Simulation summary

CuBiO2 in P3m1 by DFT-PBE (remark: doubtful) => directionally averaged hole effective mass (harmonic mean) 1.818 m0
ScCu2GaO4 in P-3m1, trigonal, +1.5% (0001) biaxial strain by DFT-PBE (remark: doubtful) => directionally averaged hole effective mass (harmonic mean) 2.955 m0
AgAlO2 in R3m, at 1.5 GPa by DFT-PBE (remark: doubtful) => directionally averaged hole effective mass (harmonic mean) 1.356 m0
Bi2Sb4Te9, 2D form, biaxial strain ε_∥ = -2% by DFT-PBE => directionally averaged hole effective mass (harmonic mean) 0.264 m0, strain energy 6.078 meV per atom, mean in-plane stress (σ_xx + σ_yy)/2 (negative in compression) -1.530 N/m
Ga5P3As2 in I-4m2, tetragonal by DFT-PBE => directionally averaged hole effective mass (harmonic mean) 0.147 m0
BeBrCl in Ima2, orthorhombic, uniaxially strained by +1% along [001] by DFT (LDA) (remark: doubtful) => directionally averaged hole effective mass (harmonic mean) 4.086 m0
Sr3MgNb2O9 in P-3m1, -0.5% uniaxial strain along [11-20] by WC (remark: doubtful) => directionally averaged hole effective mass (harmonic mean) 1.231 m0
YScSi2O7 in C2, monoclinic by DFT-PBEsol => directionally averaged hole effective mass (harmonic mean) 2.344 m0
titanium orthosilicate in F-43m, cubic by PW91 (remark: doubtful) => directionally averaged hole effective mass (harmonic mean) 1.565 m0
vacancy-ordered double perovskite rubidium hexabromostannate, +1% (110) biaxial strain by DFT-PBEsol (remark: doubtful) => directionally averaged hole effective mass (harmonic mean) 1.321 m0
SiO2 in P6222 by DFT-PBEsol (remark: doubtful) => directionally averaged hole effective mass (harmonic mean) 2.812 m0
Al4P3As in R3m, rhombohedral by DFT-PBE => directionally averaged hole effective mass (harmonic mean) 0.340 m0, Hill-averaged shear modulus G_H 45.25 GPa, VRH-averaged elastic modulus E 113.9 GPa, elastic modulus C11 147.5 GPa, elastic modulus C12 48.88 GPa
AgNCO in R3m, rhombohedral by GLLB-SC => directionally averaged hole effective mass (harmonic mean) 1.156 m0
NbW2ReS8 in Pmm2, orthorhombic, uniaxially strained by +0.8% along [001] by DFT-PBEsol => directionally averaged hole effective mass (harmonic mean) 0.706 m0
Hf3N2O3 in Cmcm by DFT-PBE => directionally averaged hole effective mass (harmonic mean) 0.940 m0
LuInGa2O6 in R3, rhombohedral, -0.8% (0001) biaxial strain by PBEsol+D3 (remark: doubtful) => directionally averaged hole effective mass (harmonic mean) 2.362 m0